Calculated properties

BiTaO4 (Pnna), F on O's site, site 8e at 0.14 0.7 0.01, in the growth that favours it most by r²SCAN with HSE06 band edges (remark: further charges may be stable) → formation energy at the VBM for charge state +1 -2.84 eV
hafnon (HfSiO₄), neutral oxygen vacancy, O-rich chemical potentials by r²SCAN → energy of formation with atoms fixed at their unrelaxed positions 6.58 eV, change in total magnetic moment 0.0 μ_B
anticotunnite Li₂O, substitutional carbon on the oxygen site, in the growth regime where the defect forms most readily by r²SCAN with HSE06 band edges (remark: further charges may be stable) → formation energy at the VBM for charge state -2 12.33 eV
GaP, substitutional sulfur on the phosphorus site neighboring substitutional oxygen on the phosphorus site by HSE → net spin moment at charge +2 0 μ_B